Computed values

Formula  Symmetry  Functional  Result
tetragonal WN  I41md  LDA+SOC  density of states within about 0.2 eV of the Fermi level 0.381 states/eV per atom; mean Fermi velocity 5.653 10⁵ m/s
Co6HfTaTiSi6  Fmm2  r²SCAN  longest distance from Co to its first shell of neighbours 2.213 Å